Computed values

Co3Ni in Pmma, no. 51 was studied in r2SCAN meta-GGA, where its formation energy from the elements equals 0.00 eV atom⁻¹.
Within r2SCAN meta-GGA, Ta2Si (ditantalum silicide) in P63/mmc, no. 194 is found to have a formation energy from the elements of -0.09 eV atom⁻¹. Experimentally, Ta2Si (I4/mcm) has a formation enthalpy of -30 kcal/mol (298 K).
MgZr3N in Pm-3m, no. 221 was studied in BEEF-vdW, where its formation energy from the elements equals -0.69 eV atom⁻¹.
BeGa2SiAs4 in I-42m was studied in r2SCAN meta-GGA, where its formation energy from the elements equals -0.36 eV atom⁻¹.
HgTe in P3221 was studied in r2SCAN+rVV10, where its formation energy from the elements equals -0.15 eV atom⁻¹. When HgTe (F-43m) is measured, the formation enthalpy is -33.9 kJ/mol, or -0.176 eV/atom (298 K).
Hf2ReAl in Fm-3m, no. 225 was studied in r2SCAN meta-GGA, where its formation energy from the elements equals -0.41 eV atom⁻¹.
Ni3Pd in I4/mmm was studied in r2SCAN meta-GGA, where its formation energy from the elements equals 0.04 eV atom⁻¹.
Within r2SCAN meta-GGA, MgV3O4 in I4/mmm, no. 139 is found to have a formation energy from the elements of -2.39 eV atom⁻¹.